Calculated properties

compound	symmetry	theory	remark	excess enthalpy over a mechanical mixture of P4/mmm SrPbTi₂O₆ and P4/mmm CaPbTi₂O₆ [meV atom⁻¹]
SrCaPb₂Ti₄O₁₂	#139	SevenNet-l3i5 (machine-learned potential)	doubtful: the cell and its end members may not have kept one structure	0.425